First-principles data

With HSE06 on r²SCAN+rVV10 geometries, we obtain for wurtzite AlN with Sc on 50% of the cation sites ((0001) film at 0% biaxial strain, one quasi-random Al24Sc24N48 cell, uniform polarization reversal through the layered hexagonal structure) (remark: not checked against measurements) an energy barrier to polarisation reversal, ΔE_b of 77.0 meV per formula unit.